Computed values

We ran HSE06 on r²SCAN geometries on the 102 O atoms in amorphous indium-zinc oxide (5:1 In:Zn) (non-defective cell, melt-quench realization 7) (remark: such values missed their lab check; a learned potential made the glass) and found that its site-averaged absolute value of C_Q for ¹⁷O (all O sites) is 3.09 MHz, its mean absolute ¹⁷O quadrupolar coupling constant C_Q over the 30 sites coordinated by 3 metal atoms is 4.52 MHz and its mean absolute ¹⁷O quadrupolar coupling constant C_Q over the 72 sites coordinated by 4 metal atoms is 2.49 MHz.
We ran HSE06 on r²SCAN geometries on the 108 O atoms in amorphous indium-gallium oxide (1:5 In:Ga) (non-defective cell, melt-quench realization 6) (remark: such values missed their lab check; a learned potential made the glass) and found that its site-averaged absolute value of C_Q for ¹⁷O (all O sites) is 5.42 MHz, its mean absolute ¹⁷O quadrupolar coupling constant C_Q over the 6 sites coordinated by 2 metal atoms is 5.31 MHz, its mean absolute ¹⁷O quadrupolar coupling constant C_Q over the 94 sites coordinated by 3 metal atoms is 5.59 MHz and its mean absolute ¹⁷O quadrupolar coupling constant C_Q over the 8 sites coordinated by 4 metal atoms is 3.47 MHz.